DFT results

compound; symmetry; case; method; remark; result
amorphous InGaZnO4 cooled from the melt at 270 K/ps; -; "O atom (neighbours Ga at 1.78 Å (which has 3 O), Ga at 1.90 Å (4 O), In at 2.26 Å (5 O); 2.83 Å from the defect) at an O vacancy (charge +2; the missing O was bonded to 1 In, 1 Ga and 2 Zn; nearest metals In at 2.2 Å, Ga at 2.4 Å, Zn at 2.4 Å, Zn at 2.5 Å and In at 3.6 Å), broadening of 1 eV, energy axis shifted so the ZnO peak matches experiment"; LAK with a full core hole on r²SCAN geometries; "such values missed their lab check; a learned potential made the glass"; "onset of the O K-edge absorption (where the cross-section reaches 0.25 Mb) 531.13 eV; centroid of the O K-edge absorption (over 528 to 548 eV) 538.29 eV; peak energy of the O K-edge absorption (1st of 4 peaks) 531.6 eV; peak energy of the O K-edge absorption (2nd of 4 peaks) 533.2 eV; peak energy of the O K-edge absorption (3rd of 4 peaks) 536.9 eV; peak energy of the O K-edge absorption (4th of 4 peaks) 540.3 eV"
gaseous CrBr; -; name: chromium monobromide; CCSD(T)//ωB97X-D3(BJ); not checked against measurements; "vertical ionization energy 8.25 eV; adiabatic ionization energy 8.18 eV; vertical electron affinity 1.16 eV"
Mo in place of one Al atom 4.7 Å below the Al(111) surface; -; -; BEEF-vdW on rescaled rev-vdW-DF2 geometries; the same calculation in rev-vdW-DF2 missed its lab check on pure metals; substitution energy (Mo taken from solid Mo, Al returned to solid Al) -0.96 eV
gaseous MnCl(CO)2; -; name: dicarbonylchloromanganese; B2GP-PLYP-D3(BJ)//ωB97X-D3(BJ); "not checked against measurements; spin-contaminated; a ground state's spin is unsure"; adiabatic electron affinity 1.54 eV
H at the coincidence-site interface formed by Cu(111) and 3C-SiC(-1-1-1) with C termination; -; areal solute density 1/0.72 nm⁻², commensurate 13:9 surface cells, θ = 13.9°, ε(SiC) = -1.4%, -1.4%; DFT-r2SCAN; "not checked against measurements; an idealized interface, with no sites tried inside the SiC"; segregation energy from an interstitial site in bulk Cu (negative if bound) (most stable site) -0.48 eV
copper dialuminide; I4/mcm; N bound to the Cu vacancy, N coordination: 4 Al, incl. E_f(V_Cu) vs. elemental Cu, N source: NH3, H2 released; DFT-r2SCAN; not checked against measurements; "solution energy (without zero-point energy) 0.44 eV; solution energy (with zero-point energy) 0.02 eV"
alpha-quartz silica; -; Au incorporated on the Si sublattice, charge -3, atom: O with 1 Si at 1.60 Å and 1 Au at 2.04 Å, 2.0 Å from the defect; PBEsol ΔSCF on r²SCAN geometries; such values missed their lab check; core-level O 1s binding-energy shift (relative to the perfect crystal) -4.84 eV
FeB-type titanium monoboride; -; -; LAK; not checked against measurements; "ballistic conductance per area (across the (111) plane) 0.847 ×10¹⁵ S/m²; ballistic conductance per area (mean over all planes) 0.711 ×10¹⁵ S/m²"
zirconium trialuminide; I4/mmm; Zr-on-Al antisite defect, Al 4d site, D0_23 structure; r²SCAN + dilute-defect thermodynamics; not checked against measurements; effective formation energy at low temperature (stoichiometric crystal) 2.03 eV
amorphous HfO2 with 6.7 OH/nm²; -; "bis(cyclopentadienyl)dimethylhafnium adsorbed on a full inhibitor layer of butanethiol (bound by BuSH + OH* → C4H9S* + H2O; 3.3 per nm²), less one molecule per cell,, 1.19 nm² supercell"; ωB97M-V//r²SCAN+rVV10; "not checked against measurements; one patch of a glass that a learned potential made"; molecular adsorption energy (negative if bound) -0.94 eV
amorphous InGaO_x (In/Ga = 3/1); -; "O atom (bonded to 2 In and 1 Ga; 4.00 Å from the defect) at an O vacancy (charge 0; the missing O was bonded to 3 In and 1 Ga; nearest metals Ga at 1.5 Å, In at 1.8 Å, In at 2.4 Å, In at 3.3 Å and Ga at 3.3 Å)"; DFT-r2SCAN; "not checked against measurements; a learned potential made the glass; with the core hole its sign may differ"; "initial-state O 1s binding-energy shift (relative to its element's mean in the defect-free film) -0.36 eV; initial-state O 1s binding-energy shift (relative to the same atom without the defect) -0.05 eV"
rock-salt titanium nitride; -; vacancy-mediated Pd diffusion on the Ti sublattice, path: the lowest for long-range travel; DFT-r2SCAN; "a rival form or path lies close; not checked against measurements"; "lowest principal value of the saddle's elastic dipole less the ground state's orientation average (positive if it expands the crystal) -0.8 eV; middle principal value of the saddle's elastic dipole less the ground state's orientation average (positive if it expands the crystal) 8.6 eV; highest principal value of the saddle's elastic dipole less the ground state's orientation average (positive if it expands the crystal) 18.6 eV"